Simulation summary

According to PBEsol, FeReS4 (P2/m) has a density of states within about 0.2 eV of the Fermi energy of 0.320 states/eV per atom.